Computed values

Compound & Space group & Functional & Result \\
\hline
CaAu2 & Imma, orthorhombic & DFT-r2SCAN & ρ_calc 10.73 g/cc; atomization energy per atom 3.74 eV atom⁻¹; D(E_F) 0.30 per eV per atom \\
Fe2RhSi & R-3m, rhombohedral & DFT-r2SCAN & mean atomic volume 12.0 A^3/atom \\